Relaxed structures from a DFT study of the reaction O-Si(SiCl3)Cl2* + tBuOH → O-Si(SiCl3)Cl(OtBu)* + HCl (co-reactant's ligand exchange; following O-H* + Si2Cl6 → O-Si(SiCl3)Cl2* + HCl; the grafted Si is bonded to one O of the surface; SiCl3 = trichlorosilyl) on α-cristobalite SiO2(101) with 4.9 single silanols per nm²

They can include metastable forms, forms that only their symmetry keeps from distorting, and reference structures, such as a clean host or a free molecule. Many lattices were held, and may come from another functional. Learned potentials proposed many of the starting structures, and made any amorphous part.

A slab (4 C, 4 Cl, 24 H, 65 O and 34 Si atoms), relaxed in r2SCAN+rVV10 with the first 40 atoms held:
131
Lattice="12.8567 0 0 -2.0524 12.6918 0 0 0 25" pbc="T T F"
H 7.08 2.814 6
H 3.353 5.987 6
H -0.375 9.16 6
H 8.755 12.333 6
H 1.73 0.184 6.474
H 10.859 3.357 6.474
H 7.132 6.53 6.474
H 3.405 9.703 6.474
O 5.86 1.102 7.332
O 2.133 4.275 7.332
O 11.262 7.448 7.332
O 7.535 10.621 7.332
Si 6.589 2.542 7.355
Si 2.862 5.715 7.355
Si -0.866 8.888 7.355
Si 8.264 12.061 7.355
Si 2.254 0.294 7.843
O 9.266 0.518 7.774
Si 11.383 3.467 7.843
O 5.539 3.691 7.774
Si 7.656 6.64 7.843
O 1.812 6.864 7.774
Si 3.929 9.813 7.843
O 10.942 10.037 7.774
O 0 2.816 7.898
O 9.129 5.989 7.898
O 5.402 9.162 7.898
O 1.675 12.335 7.898
Si 5.232 0.017 8.345
O 2.383 1.84 8.29
Si 1.505 3.19 8.345
O 11.512 5.013 8.29
Si 10.634 6.363 8.345
O 7.785 8.186 8.29
Si 6.907 9.536 8.345
O 4.058 11.358 8.29
O 7.806 2.577 8.414
O 4.078 5.75 8.414
O 0.351 8.923 8.414
O 9.48 12.096 8.414
Si 9.108 1.721 8.853
O 10.409 2.677 8.866
Si 5.378 4.891 8.852
O 6.68 5.848 8.866
Si 1.651 8.066 8.856
O 2.954 9.021 8.866
Si 10.777 11.238 8.852
O -0.774 12.191 8.867
O 5.246 0.65 9.831
O 1.528 3.841 9.818
O 10.663 7.007 9.823
O 6.924 10.173 9.826
O 5.19 4.296 10.343
O 10.545 10.667 10.344
O 8.929 1.157 10.357
O 1.464 7.5 10.36
O 0.092 2.162 11.235
O 9.189 5.351 11.227
O 1.716 11.701 11.248
Si 4.575 0.414 11.279
Si 0.856 3.591 11.257
Si 9.98 6.765 11.258
O 5.448 8.542 11.261
Si 6.253 9.947 11.272
O 3.577 1.638 11.621
O -0.174 4.791 11.587
O 8.963 7.974 11.585
O 5.253 11.176 11.587
Si 9.409 1.38 11.889
Si 5.664 4.531 11.876
Si 1.927 7.708 11.9
Si 11.047 10.859 11.872
O -0.341 10.222 12.048
O 7.134 3.92 12.142
O 10.877 0.768 12.151
O 5.784 6.103 12.208
O 3.397 7.096 12.16
O 9.523 2.946 12.269
O 2.029 9.27 12.301
O -1.671 12.422 12.262
O 5.742 0.426 12.404
Si 12.432 1.124 12.379
O 2.019 3.636 12.379
Si 8.677 4.316 12.373
O 11.135 6.776 12.394
Si 4.949 7.475 12.384
O 7.418 9.959 12.395
Si 1.184 10.648 12.368
Si -0.399 5.91 12.74
Si 8.734 9.086 12.746
Si 5.037 12.292 12.736
O 8.348 0.605 12.833
Si 3.336 2.775 12.752
O 4.613 3.763 12.839
O 0.87 6.911 12.839
O 10.008 10.08 12.84
O -0.176 1.816 13.835
O 8.898 5.017 13.832
O 1.354 11.366 13.81
O 5.173 8.092 13.865
O 4.833 11.533 14.146
H 0.74 1.787 14.154
O 2.94 2.102 14.179
H 9.806 4.98 14.169
O -0.738 5.176 14.157
H 6.085 8.229 14.16
O 8.398 8.343 14.156
H -0.396 4.282 14.28
H 8.687 7.426 14.25
H 3.446 1.351 14.512
H 1.902 10.902 14.471
H 0.83 8.896 15.213
H 2.933 7.55 15.281
O 3.114 10.177 15.593
Si 4.458 11.091 15.64
Cl 6.863 1.97 15.775
C 1.01 9.244 16.234
C 3.093 7.863 16.314
H 0.588 10.245 16.348
H 4.167 7.858 16.509
Cl 6.066 10.136 16.463
C 2.495 9.236 16.554
Si 6.096 0.387 16.81
Cl 4.06 0.67 16.931
H 0.488 8.568 16.915
H 2.613 7.14 16.978
C 2.747 9.724 17.973
H 2.316 10.716 18.128
H 3.815 9.752 18.203
Cl 6.836 0.397 18.708
H 2.275 9.039 18.681
